DFT results

TiSi2 (Fddd), randomly placed Nb atoms on Ti sites, 2.9 per 100 lattice sites, or 9% of the Ti sites; PBEsol; typical Nb–Nb nearest-neighbor distance: 4.49 Å; typical shortest Nb–Ti distance for each Nb atom: 3.18 Å; typical shortest Nb–Si distance for each Nb atom: 2.57 Å; typical Ti–Ti nearest-neighbor distance: 3.18 Å; typical shortest Ti–Si distance for each Ti atom: 2.53 Å; typical Si–Si nearest-neighbor distance: 2.51 Å